Simulation summary

Formula  Symmetry  Method  Density [g/cm³]  Mean distance to the nearest neighbour [Å]  Lattice constant a [Å]  Lattice constant c [Å]  Mean distance from the Ti site to its 10 nearest neighbours [Å]  experimental value
TiGe2  No. 139  r²SCAN  6.661  2.752  3.356  8.552  2.778  TiGe2 (TiSi2 type, Fddd): density = 6.69 g/cm³ (X-ray)